crystal & symmetry & case & theory & remark & result & lab value \\
\hline
MoPt2Cd & P4/mmm & - & PBEsol & - & atomic volume 15.8 Å^3/atom & - \\
V6WSi & Pm-3 & - & PBEsol & - & density of states within about 0.2 eV of the Fermi energy 0.816 states/eV per atom; shear modulus (VRH average) 86.47 GPa; Hill-averaged Young's modulus 228.5 GPa; C11 329.7 GPa; C12 155.0 GPa; C44 85.90 GPa & - \\
H8N2ClF & F-43m & external pressure of 7.5 GPa & WC & - & calculated electronic band gap 6.32 eV & - \\
Bi2Zn4O & I4/mmm & - & MACE-MPA-0 (machine-learned potential) & - & formation energy -0.22 eV/atom & - \\
IrSb & Fm-3m & - & PET-MAD-S 1.6 (machine-learned potential) & without LO-TO splitting & highest phonon wavenumber at q = 0 (without LO–TO splitting) 81 1/cm & - \\
CrCuBaF6 & C2 & - & r²SCAN & - & ⟨d⟩ from the Cr site to its 6 NNs 1.923 angstrom & - \\
Pt3Mn & P4/mmm & ε_biax = +0.8% in the (001) plane & r²SCAN & doubtful & elastic strain energy 1.828 meV/atom & - \\
V3Ge & Cmcm & - & r²SCAN & - & density of states within about 0.2 eV of the Fermi energy 0.678 states/eV per atom; shear modulus (VRH average) 78.52 GPa; Hill-averaged Young's modulus 207.5 GPa; polycrystalline Poisson's ratio ν (Hill average) 0.321; polycrystalline longitudinal elastic wave velocity vl 6.518 km s⁻¹; vt (polycrystal) 3.345 km s⁻¹ & - \\
Sn3HfS8 & P3m1 & - & PET-OMat-S+D3(BJ) (machine-learned potential) & - & C44 6.33 GPa; polycrystalline Poisson's ratio ν (Hill average) 0.265 & - \\
MoW3Te8 & Cm & - & HSE06+D3(BJ) & - & density of states within about 0.4 eV of the Fermi energy 0.156 states/eV per atom & - \\
ordered Ge1.25Si1.75C & Pm & uniaxial [001] strain of +2%, laterally clamped & r²SCAN & - & avg. NN distance rNN 2.088 angstrom; minimum first-shell distance around Ge 2.019 angstrom; longest Ge bond length in the first coordination shell 2.414 angstrom & - \\
ordered Mg0.125Zn0.875O & Cm & under biaxial strain of +1.6% in the (100) plane, other dimensions fixed & PBEsol & - & conduction-band effective mass 0.16 m_0 & - \\
Pd3Co2 & C2/m & - & PBEsol & - & ⟨d⟩ from the Pd site to its 12 NNs 2.655 angstrom & - \\
ZrSiO4 & Cmmm & - & HSE12s & - & calculated electronic band gap 3.33 eV & ZrSiO4 (amorphous): band gap 6.0 eV \\
VTi2ZrC4 & C2/m & under biaxial strain of -3.6% in the (001) plane, other dimensions fixed & PBEsol & doubtful: the average over energy may be far from the value at the Fermi level itself, and can even change the other way & density of states within about 0.2 eV of the Fermi energy 0.270 states/eV per atom & - \\
Bi4SrO6Br2 & I4/mmm & - & HSE06+D3(BJ) & - & wavenumber of the lowest-lying optical phonon at the Brillouin zone centre (negative if imaginary) 28.10 1/cm & - \\
CuPtWNb & Pmm2 & external pressure of 8 GPa & optB88-vdW & - & density of states within about 0.2 eV of the Fermi energy 0.676 states/eV per atom; average Fermi velocity 4.010 10⁵ m/s & - \\
In2PdF5 & P4/mmm & - & vdW-DF-cx & - & density of states within about 0.2 eV of the Fermi energy 0.068 states/eV per atom & - \\
Ga3In2P4As & Cm & -1% [100] uniaxial strain & MACE-MPA-0 (machine-learned potential) & - & elastic strain energy 0.792 meV/atom; uniaxial stress (tension positive) -1.072 GPa & - \\
Mo4Ti3 & I4/mmm & external pressure of 5 GPa & r²SCAN+SOC & - & calculated electronic band gap 0.00 eV & - \\
InBi4Se7 & P-3m1 & - & vdW-DF3-opt1 & doubtful: it includes the strain energy of another functional's geometry & formation energy -0.38 eV/atom & - \\
Sn4Mn4YSm2 & Immm & - & PBEsol & - & density of states within about 0.4 eV of the Fermi energy 2.187 states/eV per atom; electron spin polarization in an energy window around EF 47.22 %; largest local magnetic moment (spin contribution) 5.646 μ_B & - \\
UNi4Zn & F-43m & +1.6% biaxial strain in the (001) plane & r²SCAN & - & ρ_calc 11.26 g/cm^3; avg. NN distance rNN 2.508 angstrom; minimum first-shell distance around Ni 2.371 angstrom; longest Ni bond length in the first coordination shell 2.461 angstrom; out-of-plane strain normal to (001) -1.814 % & - \\
Al4InBN6 & Cm & - & PBEsol & - & formation energy -0.97 eV/atom & - \\
LiAu9 & Pmmm & - & PBEsol & - & ρ_calc 17.71 g/cm^3; avg. NN distance rNN 2.829 angstrom; a-axis lattice constant 2.882 angstrom; cell parameter along the b axis 3.968 angstrom; cell length c 14.59 angstrom; ⟨d⟩ from the Au site to its 12 NNs 2.874 angstrom & - \\
AlAuZnTe4 & I-4 & - & r²SCAN & - & formation energy -0.25 eV/atom & - \\
Ag2CoMgCs2S4 & C222 & - & PBEsol & - & optical absorption threshold at 10 per micron 2.600 eV; R(589 nm) 21.31 %; refractive index at 589 nm 2.700; imaginary part of the refractive index at 589 nm 0.183; refractive index at 193 nm 1.752; imaginary part of the refractive index at 193 nm 1.471 & - \\
BSb & P42/mnm & shear strain of +2.4% between the [110] and [001] directions & r²SCAN & - & hole effective mass (harmonic mean over directions) 0.266 m_0; elastic strain energy 2.591 meV/atom; τ_shear 1.806 GPa & - \\
BiMg6Ca3Sb2As3 & P31m & - & WC & - & calculated electronic band gap 0.86 eV & - \\
C8H10P2 & P21/c & - & HSE06+BSE & - & Eb^exc of the direct-exciton ground state 2.266 eV & - \\
PtMn2 & P-3m1 & external pressure of 20 GPa & BEEF-vdW & - & calculated electronic band gap 0.00 eV & - \\
Pb2Mg2SSe3 & P3m1 & - & GLLB-SC & - & calculated direct gap Eg,dir 2.983 eV & - \\